Calculated properties

PET-OMAD-S (machine-learned potential) gives GaLaIn (P-62m) a volume of 24.6 Å³/atom.

r2SCAN+D3(BJ) gives Cd on the As site (site 2 of 2) in orpiment (diarsenic trisulfide) (substituted fraction x = 1/16) a net magnetic moment of the simulation cell (spin only) of 1 μB and a largest on-site spin moment of 0.270 μB.

HSE06 predicts that Cr on the Nb site in Mo6NbTa (P4/mmm) (substituted fraction x = 1/4) has a density of states N(E) averaged over approximately EF ± 0.4 eV of 0.398 states/eV per atom.

PBEsol gives Zn3SiGe2P6 (C2) a longitudinal wave speed cL in a polycrystal of 6.255 km s⁻¹, a transverse acoustic velocity vT in polycrystalline form of 3.603 km s⁻¹ and a Debye temperature ΘD from the average sound velocity of 443.9 K.

r²SCAN predicts that HfMoCN (P31m) has a density of states N(E) averaged over approximately EF ± 0.4 eV of 0.413 states/eV per atom.

r²SCAN predicts that the (100) surface of SrRuPF (P4/nmm) (14.0 Å film) has a work function φ of 3.50 eV.

LDA gives Cr3Si4 (110) (I4/mmm) (8.5 Å thin film) a work function φ of 4.68 eV.

HSE12s predicts that SnCuCa (Pnma) has a density of states N(E) averaged over approximately EF ± 0.4 eV of 0.360 states/eV per atom.

r²SCAN predicts that the (10-10) surface of D019 Ti3Sn (P63/mmc) (10.1 Å film) has a mean nearest-neighbor separation of 2.842 angstrom, a distance between the top and bottom atomic planes of the slab of 8.652 angstrom and a minimum interatomic distance of 2.791 angstrom.

r²SCAN gives Co8Ru4W2NbTa (I4mm) a formation energy per atom of 0.02 eV per atom.

Stillinger-Weber (force field) gives HgCd2S3 (Cmc21) a volume of 24.9 Å³/atom.

HSE12 gives neutral antisite P on the S sublattice in UPS (P4/nmm) (periodic cell with 24 atoms) a net magnetic moment of the simulation cell (spin only) of 17.48 μB and a largest on-site spin moment of 2.328 μB.

MACE-MPA-0 (machine-learned potential) predicts that Zr3Rh2PdAl3 (P-62m) (remark: without LO-TO splitting) has a highest-frequency Γ mode without LO–TO splitting of 305 cm-1.

PBEsol gives Cu5Ni (Amm2) a density of states N(E) averaged over approximately EF ± 0.4 eV of 0.525 states/eV per atom.

r²SCAN predicts that Zn2Au4Ce (I4/mmm) has a magnetic moment per atom of 0.13 Bohr magnetons per atom.

LDA predicts that the (001) surface of ZrInSn (Cmcm) (10.4 Å film) (remark: doubtful: it includes the strain energy of another functional's geometry) has a surface energy of 1.37 J/m^2.

r²SCAN gives a neutral Au vacancy in Zn4Cu3Au (P4/mmm) (periodic cell with 32 atoms) an avg. 1NN radial relaxation around the defect (+ outward, − inward) of -0.068 angstrom and a maximum host-atom displacement of 0.102 angstrom.

PBEsol gives a neutral La vacancy in Al4Pd2RhLa (R-3m) (periodic cell with 32 atoms) a density of states N(E) averaged over approximately EF ± 0.4 eV of 0.456 states/eV per atom.

optB86b-vdW gives Ru on the Si site in ilmenite-type zinc metasilicate (substituted fraction x = 1/8) a net magnetic moment of the simulation cell (spin only) of 2 μB and a largest on-site spin moment of 1.393 μB.

r2SCAN+rVV10 predicts that CoIrScB2 (I-4m2) has a density of states N(E) averaged over approximately EF ± 0.4 eV of 0.442 states/eV per atom.

PBEsol gives Y2La4PSb5 (P-1) a volume of 30.7 Å³/atom.

LDA gives Pb on the Ga site in GaZnCoRh (F-43m) (substituted fraction x = 1/8) a density of states N(E) averaged over approximately EF ± 0.4 eV of 0.595 states/eV per atom.

r²SCAN predicts that W2VGe3Si3 (110) (I4mm) (4.6 Å thin film) has a surface energy of 1.87 J/m^2.

MACE-MPA-0 (machine-learned potential) predicts that neutral antisite Mn on the Al sublattice (next to 9 Al and 2 Co) in Al12CoMn (Amm2) (relative to the pure elements, supercell of 42 atoms) has an energy of formation of -0.06 eV.